Calculated properties

With GW (G0W0 from r2SCAN), we obtain for AlCuSSe in Cc a computed band gap of 2.87 eV. Calculations on CB electrons in β-sodium disulfide with HSE06 with spin–orbit coupling yield a Seebeck coefficient at 300 K (doping 1e+21 per cm³) of -22 μV/K. Calculations on InPt4 in I4/m with DFT (r2SCAN) yield a field gradient Vzz (Pt) of 5.08 ×10²¹ V/m² and a field gradient's asymmetry (Pt) of 0.79. With DFT (r2SCAN), we obtain for MgHfPt in P4/nmm a quadrupole coupling size (Hf) of 420 MHz, a highest NQR line (Hf) of 90.0 MHz, a field gradient Vzz (Pt) of -6.24 ×10²¹ V/m² and a field gradient's asymmetry (Pt) of 0.00. Calculations on TiN(001) on B-ended YB2(0001) (aluminium diboride structure) with r2SCAN+rVV10 (remark: this method failed its lab check) yield a work of separation of 3.46 J/m², a work of adhesion (at most twice the metal's surface energy) of 3.09 J/m² and a contact angle of 0 degrees. With DFT (r2SCAN), we obtain for NbPt9V2 in P4/mmm a field gradient Vzz (V) of 0.20 ×10²¹ V/m². Calculations on As2FeNb6 in P-62m with r2SCAN with spin–orbit coupling yield an orbital moments (spins along c, Fe) of 0.026 μB and an orbital moments (spins along a, Fe) of 0.025 μB. With r2SCAN+U, we obtain for Mg2O6ScW in P1 a rms displacement at 298 K (Mg, a) of 0.071 Å, a rms displacement at 298 K (Mg, b) of 0.071 Å, a rms displacement at 298 K (Mg, c) of 0.075 Å, a rms displacement at 298 K (Sc, a) of 0.062 Å, a rms displacement at 298 K (Sc, b) of 0.063 Å and a rms displacement at 298 K (Sc, c) of 0.064 Å. With r2SCAN with spin–orbit coupling, we obtain for hole carriers in Ga4O15Sr6Y2 in C2 (remark: The holes are so heavy that they may hop rather than move in bands, which the calculation assumes) a highest power factor over relaxation time (600 K) of 7.4 ×10¹⁰ W/(m K² s) and a highest power factor over relaxation time (900 K) of 8.1 ×10¹⁰ W/(m K² s). With r2SCAN with HSE06 band edges, we obtain for a W-on-In antisite defect (WIn) in In6O12W in R-3 (remark: further charges may be stable) a transition level below conduction band (+3/+2) of 0.66 eV. Calculations on Ga on Zr's site next to Ga on Zr's site in monoclinic ZrO2 in P21/c with DFT (r2SCAN) yield a binding energy (positive if they attract) (Ga_Zr(-1) + Ga_Zr(-1) → Ga_Zr–Ga_Zr(-2)) of 0.00 eV. With DFT (r2SCAN), we obtain for Ag3Au2Zn in Cmmm a field gradient Vzz (Au) of -3.26 ×10²¹ V/m², a field gradient's asymmetry (Au) of 0.56, a quadrupole coupling size (Au) of 43.1 MHz and a highest NQR line (Au) of 22.6 MHz.